First-principles data

At the r2SCAN+rVV10 level, Ni3Sn-type Ni3In (at 4 GPa) shows a N(E) within ~0.2 eV of E_F of 0.834 states/eV per atom, a spin polarization around the Fermi energy of -61.53 % and a maximum site-projected spin moment of 0.319 Bohr magnetons.

According to HSE, KCaTa2O6 [#225] has a N(E) within ~0.2 eV of E_F of 0.134 states/eV per atom.

At the LAK level, cubic tantalum(III) nitride (at 2.5 GPa) shows a N(E) within ~0.2 eV of E_F of 0.406 states/eV per atom and a Fermi-surface average of v_F of 10.06 10⁵ m/s.

According to r²SCAN, Sr2Mn2OSe2F2 [I4/mmm] (no spin) has a N(E) within ~0.2 eV of E_F of 0.940 states/eV per atom and a total energy relative to the ferromagnetically initialized calculation of 2346 meV per Mn atom.

At the TPSS level, Co3Ni [#187] (at 16 GPa) shows a N(E) within ~0.2 eV of E_F of 0.855 states/eV per atom, a Fermi-surface average of v_F of 3.290 10⁵ m/s, a spin polarization around the Fermi energy of -67.85 % and a maximum site-projected spin moment of 1.687 Bohr magnetons.

At the GGA-PBEsol level, Ta [Im-3m] (+1% biaxial strain in the (111) plane) shows a N(E) within ~0.2 eV of E_F of 1.355 states/eV per atom, a Fermi-surface average of v_F of 5.943 10⁵ m/s, a ΔE vs. the undeformed cell of 3.538 meV atom⁻¹ and an average in-plane stress (tensile positive) of 2.883 GPa.

According to OFR2, Pb4HgTe5 [#139] has a N(E) within ~0.2 eV of E_F of 0.185 states/eV per atom.

According to GGA-PBEsol, Zr6RuSe [#2] has a N(E) within ~0.2 eV of E_F of 0.805 states/eV per atom, an isotropic shear modulus μ (Hill approximation) of 30.07 GPa, an E_VRH of 82.54 GPa, a Poisson's ratio (Voigt–Reuss–Hill average) of 0.373, a longitudinal wave velocity of the polycrystalline aggregate of 4.546 km/s and a v_t (polycrystal) of 2.048 km/s.

At the rMS-RPBEl level, BaSrZn2Sn2 [P-3m1] (-2.4% biaxial strain in the (0001) plane) shows a N(E) within ~0.2 eV of E_F of 0.311 states/eV per atom.

At the HSE06+D3(BJ) level, Zr3S2Se2Te2 [P3m1] shows a N(E) within ~0.2 eV of E_F of 0.098 states/eV per atom.

At the rev-vdW-DF2 level, FeV2S6 [#12] (remark: doubtful) shows a N(E) within ~0.2 eV of E_F of 0.393 states/eV per atom.

According to PBEsol+SOC, MnNiAl2 [P4/mmm] has a N(E) within ~0.2 eV of E_F of 0.490 states/eV per atom, a maximum site-projected spin moment of 2.298 Bohr magnetons and a maximum absolute site-resolved orbital moment m_orb of 0.022 Bohr magnetons.

According to SCAN, Mg6Rh2Pt [#164] (+2% biaxial strain in the (0001) plane) has a N(E) within ~0.2 eV of E_F of 0.284 states/eV per atom.

At the TPSS level, ScTiPd6 [P4/mmm] (+1% biaxial strain in the (001) plane) (remark: doubtful) shows a N(E) within ~0.2 eV of E_F of 0.499 states/eV per atom.

At the GGA-PBEsol level, MgAu2Ga [Fm-3m] (+1.6% biaxial strain in the (001) plane) shows a N(E) within ~0.2 eV of E_F of 0.285 states/eV per atom and a Fermi-surface average of v_F of 10.89 10⁵ m/s.

According to r²SCAN, Mo5Pd [#123] has a N(E) within ~0.2 eV of E_F of 1.006 states/eV per atom.

At the r2SCAN+rVV10 level, NbNiSi3 [Cmmm] (+1.6% uniaxial strain along [001]) shows a N(E) within ~0.2 eV of E_F of 0.460 states/eV per atom, a ΔE vs. the undeformed cell of 2.327 meV atom⁻¹ and a σ (uniaxial, tension positive) of 3.303 GPa.

At the rev-vdW-DF2 level, NiIr5 [#65] shows a N(E) within ~0.2 eV of E_F of 1.303 states/eV per atom.

At the LDA level, MnPd [#123] (+3% biaxial strain in the (001) plane) (remark: not the ground state) shows a N(E) within ~0.2 eV of E_F of 0.671 states/eV per atom, a Fermi-surface average of v_F of 4.650 10⁵ m/s, a spin polarization around the Fermi energy of -52.22 %, a maximum site-projected spin moment of 3.661 Bohr magnetons, a ΔE vs. the undeformed cell of 6.623 meV atom⁻¹ and an average in-plane stress (tensile positive) of 1.298 GPa. Measurements on unstrained MnPd (CuAuI type, P4/mmm) find an ordered moment of 4.4 μB (for Mn, 298 K, neutron diffraction).

At the GGA-PBEsol level, Mg3Ru2In2 [#166] shows a N(E) within ~0.2 eV of E_F of 0.358 states/eV per atom, an isotropic shear modulus μ (Hill approximation) of 45.01 GPa, an E_VRH of 115.7 GPa, an elastic stiffness c11 of 186.2 GPa, an elastic stiffness c12 of 97.20 GPa and an elastic stiffness c13 of 25.93 GPa.

At the GAM level, PdCu2In2 [#166] shows a N(E) within ~0.2 eV of E_F of 0.273 states/eV per atom.

At the HSE12s level, ordered Ta0.5Nb0.5Sn2 [#97] (+3% biaxial strain in the (110) plane) shows a N(E) within ~0.2 eV of E_F of 0.485 states/eV per atom, a ΔE vs. the undeformed cell of 26.72 meV atom⁻¹ and an average in-plane stress (tensile positive) of 6.097 GPa.

At the HSE level, Sc2AuIn [P4/mmm] shows a N(E) within ~0.2 eV of E_F of 0.495 states/eV per atom, a Fermi-surface average of v_F of 5.319 10⁵ m/s, an E_VRH of 87.56 GPa, an elastic stiffness c11 of 109.2 GPa, an elastic stiffness c12 of 73.34 GPa and an elastic stiffness c13 of 77.87 GPa.

At the OFR2 level, HfPd7 [#225] shows a N(E) within ~0.2 eV of E_F of 0.893 states/eV per atom.

At the PBEsol+SOC level, PdCrS4 [#10] shows a N(E) within ~0.2 eV of E_F of 0.456 states/eV per atom, a maximum site-projected spin moment of 2.511 Bohr magnetons and a maximum absolute site-resolved orbital moment m_orb of 0.024 Bohr magnetons.

According to LAK, Ba2CoCuN [#123] has a N(E) within ~0.2 eV of E_F of 0.456 states/eV per atom.

According to v2-sregTM, La2Pd2Tl [#127] (remark: doubtful) has a N(E) within ~0.2 eV of E_F of 0.567 states/eV per atom.

According to AM05, Cu2GeSTe2 [#44] has a N(E) within ~0.2 eV of E_F of 0.270 states/eV per atom.

According to HISS, PtNb2S4Se2 [C2/m] (+2.4% biaxial strain in the (010) plane) has a N(E) within ~0.2 eV of E_F of 0.122 states/eV per atom.

At the optB88-vdW level, Ge7C [#25] (+2% biaxial strain in the (010) plane) shows a N(E) within ~0.2 eV of E_F of 0.075 states/eV per atom.

According to GGA-PBEsol, Cr7Pt [#139] (remark: doubtful) has a N(E) within ~0.2 eV of E_F of 0.844 states/eV per atom, a spin polarization around the Fermi energy of 27.78 % and a maximum site-projected spin moment of 1.143 Bohr magnetons.

At the HISS+SOC level, Zr2PtNi3Si4 [#115] shows a N(E) within ~0.2 eV of E_F of 0.254 states/eV per atom.